First-principles data

compound  symmetry  case  method  thermoelectric power (TEP) at 300 K with doping of 1e+18 per cubic centimetre [μV K⁻¹]  thermoelectric power (TEP) at 300 K with doping of 1e+19 per cubic centimetre [μV K⁻¹]  thermoelectric power (TEP) at 300 K with doping of 1e+20 per cubic centimetre [μV K⁻¹]
Ag2SnTeS2  No. 44  free carriers (electrons)  HSE06 + spin-orbit coupling  -249  -92  -38